Calculated properties

## KTl2TaO4 (No. 8), -1% (001) biaxial strain
DFT (r2SCAN) results
cell length a: 10.43 Å
unit cell dimension b: 6.297 Å
unit-cell edge length c: 5.974 Å
mass density: 6.867 g/cc
average distance from each atom to its closest neighbor: 2.099 Å
shortest K–X distance (X in the first shell): 2.619 Å

## Au2Ag2SnSb (No. 160)
DFT-PBEsol results
enthalpy of formation: -0.01 eV per atom

## Mg2H2O3 (No. 164), -1% axial strain in the [11-20] direction
HSE06+D3 results
computed minimum vertical band gap: 5.847 eV
strain-induced change in total energy: 0.663 meV atom⁻¹
uniaxial normal stress (compression negative): -2.094 GPa

## Mg6S2Te3Se (No. 1)
hybrid DFT (HSE06) results
computed minimum vertical band gap: 3.118 eV